First-principles data

Formula & Symmetry & Theory & Formation energy from the elements [eV atom⁻¹] \\
\hline
Ag2Li4Mg2Na3SrTe8 & Pm, No. 6 & r2SCAN & -0.98 \\
FeO14P4RuZn2 & P-1, No. 2 & r²SCAN+D4 & -2.03 \\
bismuth stannate & P41212, No. 92 & r2SCAN & -1.62 \\
LiAgZn14 & Amm2 & r2SCAN & -0.03 \\